Calculated properties

When gaseous SnH3 (name: tin trihydride) is calculated with binary-encounter-Bethe (BEB) theory on G0W0 levels//ωB97X-D3(BJ) (remark: not checked against measurements), the total electron-impact ionization cross section at 10 eV is 0.271 Å², the total electron-impact ionization cross section at 12 eV is 0.639 Å², the total electron-impact ionization cross section at 15 eV is 1.81 Å², the total electron-impact ionization cross section at 20 eV is 3.43 Å², the total electron-impact ionization cross section at 30 eV is 5.21 Å² and the total electron-impact ionization cross section at 50 eV is 5.97 Å².

When gaseous WH2Cl (name: chlorodihydridotungsten) is calculated with binary-encounter-Bethe (BEB) theory on G0W0 levels//ωB97X-D3(BJ) (remark: not checked against measurements), the total electron-impact ionization cross section at 10 eV is 0.256 Å², the total electron-impact ionization cross section at 12 eV is 0.767 Å², the total electron-impact ionization cross section at 15 eV is 2.50 Å², the total electron-impact ionization cross section at 20 eV is 5.19 Å², the total electron-impact ionization cross section at 30 eV is 8.28 Å² and the total electron-impact ionization cross section at 50 eV is 10.2 Å².

When gaseous Ti(OMe)3(OSiMe3) (name: trimethoxo(trimethylsiloxo)titanium) is calculated with binary-encounter-Bethe (BEB) theory on G0W0 levels//ωB97X-D3(BJ) (remark: not checked against measurements), the total electron-impact ionization cross section at 10 eV is 0.00250 Å², the total electron-impact ionization cross section at 12 eV is 0.978 Å², the total electron-impact ionization cross section at 15 eV is 3.97 Å², the total electron-impact ionization cross section at 20 eV is 11.3 Å², the total electron-impact ionization cross section at 30 eV is 21.8 Å² and the total electron-impact ionization cross section at 50 eV is 30.8 Å².

When gaseous NiI2 (name: nickel diiodide) is calculated with binary-encounter-Bethe (BEB) theory on Hartree-Fock orbitals with an ωB97M-V threshold (remark: not checked against measurements), the total electron-impact ionization cross section at 10 eV is 0.0168 Å² and the total electron-impact ionization cross section at 12 eV is 1.19 Å².

When gaseous V(SH)3 (name: tris(sulfanyl)vanadium) is calculated with binary-encounter-Bethe (BEB) theory on G0W0 levels//ωB97X-D3(BJ) (remark: not checked against measurements), the total electron-impact ionization cross section at 10 eV is 0.0902 Å², the total electron-impact ionization cross section at 12 eV is 1.33 Å², the total electron-impact ionization cross section at 15 eV is 3.85 Å², the total electron-impact ionization cross section at 20 eV is 7.80 Å², the total electron-impact ionization cross section at 30 eV is 12.8 Å² and the total electron-impact ionization cross section at 50 eV is 16.2 Å².

When gaseous HfMe4 (name: tetramethylhafnium) is calculated with binary-encounter-Bethe (BEB) theory on G0W0 levels//ωB97X-D3(BJ) (remark: not checked against measurements), the total electron-impact ionization cross section at 10 eV is 0.148 Å², the total electron-impact ionization cross section at 12 eV is 1.16 Å², the total electron-impact ionization cross section at 15 eV is 3.47 Å², the total electron-impact ionization cross section at 20 eV is 8.03 Å², the total electron-impact ionization cross section at 30 eV is 14.0 Å² and the total electron-impact ionization cross section at 50 eV is 18.2 Å².

When gaseous CoH (name: cobalt monohydride) is calculated with binary-encounter-Bethe (BEB) theory on Hartree-Fock orbitals with an ωB97M-V threshold (remark: not checked against measurements; Hartree-Fock's electronic state differs from DFT's, so it's rougher), the total electron-impact ionization cross section at 10 eV is 0.556 Å², the total electron-impact ionization cross section at 12 eV is 1.08 Å², the total electron-impact ionization cross section at 15 eV is 1.80 Å², the total electron-impact ionization cross section at 20 eV is 2.73 Å², the total electron-impact ionization cross section at 30 eV is 3.82 Å² and the total electron-impact ionization cross section at 50 eV is 4.45 Å².

When gaseous Ge(O)Me (name: methyloxogermanium) is calculated with binary-encounter-Bethe (BEB) theory on G0W0 levels//ωB97X-D3(BJ) (remark: not checked against measurements), the total electron-impact ionization cross section at 10 eV is 0.0728 Å², the total electron-impact ionization cross section at 12 eV is 0.468 Å², the total electron-impact ionization cross section at 15 eV is 1.39 Å², the total electron-impact ionization cross section at 20 eV is 3.31 Å², the total electron-impact ionization cross section at 30 eV is 5.92 Å² and the total electron-impact ionization cross section at 50 eV is 8.00 Å².

We ran binary-encounter-Bethe (BEB) theory on Hartree-Fock orbitals with an ωB97M-V threshold on gaseous BCl2(dmae) (name: dichloro(2-dimethylaminoethoxy)borane) (remark: not checked against measurements) and found that its total electron-impact ionization cross section at 10 eV is 0.0235 Å².

We ran binary-encounter-Bethe (BEB) theory on G0W0 levels//ωB97X-D3(BJ) on gaseous SiCl3(Me-amd) (name: trichloro(N,N'-dimethylacetamidinato)silane) (remark: not checked against measurements) and found that its total electron-impact ionization cross section at 10 eV is 0.0959 Å², its total electron-impact ionization cross section at 12 eV is 1.01 Å², its total electron-impact ionization cross section at 15 eV is 4.14 Å², its total electron-impact ionization cross section at 20 eV is 10.5 Å², its total electron-impact ionization cross section at 30 eV is 19.7 Å² and its total electron-impact ionization cross section at 50 eV is 27.1 Å².

We ran binary-encounter-Bethe (BEB) theory on G0W0 levels//ωB97X-D3(BJ) on gaseous IrCl(PF3)2 (name: chlorobis(trifluorophosphine)iridium) (remark: not checked against measurements) and found that its total electron-impact ionization cross section at 10 eV is 0.109 Å², its total electron-impact ionization cross section at 12 eV is 0.851 Å², its total electron-impact ionization cross section at 15 eV is 2.66 Å², its total electron-impact ionization cross section at 20 eV is 6.04 Å², its total electron-impact ionization cross section at 30 eV is 12.4 Å² and its total electron-impact ionization cross section at 50 eV is 18.4 Å².

When gaseous Si(vinyl)2 (name: divinylsilicon) is calculated with binary-encounter-Bethe (BEB) theory on G0W0 levels//ωB97X-D3(BJ) (remark: not checked against measurements), the total electron-impact ionization cross section at 10 eV is 0.454 Å², the total electron-impact ionization cross section at 12 eV is 1.47 Å², the total electron-impact ionization cross section at 15 eV is 3.35 Å², the total electron-impact ionization cross section at 20 eV is 6.60 Å², the total electron-impact ionization cross section at 30 eV is 11.1 Å² and the total electron-impact ionization cross section at 50 eV is 14.1 Å².

We ran binary-encounter-Bethe (BEB) theory on G0W0 levels//ωB97X-D3(BJ) on gaseous ZnS (name: zinc monosulfide) (remark: not checked against measurements) and found that its total electron-impact ionization cross section at 10 eV is 0.652 Å², its total electron-impact ionization cross section at 12 eV is 1.71 Å², its total electron-impact ionization cross section at 15 eV is 3.22 Å², its total electron-impact ionization cross section at 20 eV is 4.99 Å², its total electron-impact ionization cross section at 30 eV is 7.09 Å² and its total electron-impact ionization cross section at 50 eV is 8.27 Å².

When gaseous Zn(vinyl)2 (name: divinylzinc) is calculated with binary-encounter-Bethe (BEB) theory on Hartree-Fock orbitals with an ωB97M-V threshold (remark: not checked against measurements), the total electron-impact ionization cross section at 10 eV is 0.0793 Å².

When gaseous S(NEt2)2 (name: bis(diethylamido)sulfur) is calculated with binary-encounter-Bethe (BEB) theory on G0W0 levels//ωB97X-D3(BJ) (remark: not checked against measurements), the total electron-impact ionization cross section at 10 eV is 0.741 Å², the total electron-impact ionization cross section at 12 eV is 1.80 Å², the total electron-impact ionization cross section at 15 eV is 5.01 Å², the total electron-impact ionization cross section at 20 eV is 12.3 Å², the total electron-impact ionization cross section at 30 eV is 22.9 Å² and the total electron-impact ionization cross section at 50 eV is 31.3 Å².

When gaseous SnBrI2 (name: bromodiiodotin) is calculated with binary-encounter-Bethe (BEB) theory on G0W0 levels//ωB97X-D3(BJ) (remark: not checked against measurements), the total electron-impact ionization cross section at 10 eV is 0.187 Å², the total electron-impact ionization cross section at 12 eV is 2.13 Å², the total electron-impact ionization cross section at 15 eV is 6.14 Å², the total electron-impact ionization cross section at 20 eV is 11.3 Å², the total electron-impact ionization cross section at 30 eV is 16.9 Å² and the total electron-impact ionization cross section at 50 eV is 19.7 Å².